formula & symmetry & observed & method & result \\
\hline
Ca3 Mo2 O12 Si3 & Ia-3d & - & DFT-HSE06 & high-frequency relative permittivity 3.45; refraction index 1.86; birefringence Δn 0.000; below-bandgap Fresnel reflectance 0.090; electronic dipole polarizability 24.9 Å³ per formula unit \\
Sr2PbO4-type manganese orthogermanate & - & refractive index = 2.04 (high-pressure form, orthorhombic, mean index) & r2SCAN+U and HSE06 & high-frequency relative permittivity 4.16; lattice contribution to the static dielectric constant 10.7; refraction index 2.04; birefringence Δn 0.032; below-bandgap Fresnel reflectance 0.117; electronic dipole polarizability 8.85 Å³ per formula unit \\